Crystal & System & Method & Result \\
\hline
body-centered cubic Mo & W substitutional, 12.5% W-doped & optB88-vdW & density of states within about 0.4 eV of the Fermi level 0.615 states/eV per atom \\
damiaoite (PtIn2) & - & DFT (PBEsol) & density of states within about 0.2 eV of the Fermi level 0.376 states/eV per atom; mean Fermi velocity 11.48 10⁵ m/s \\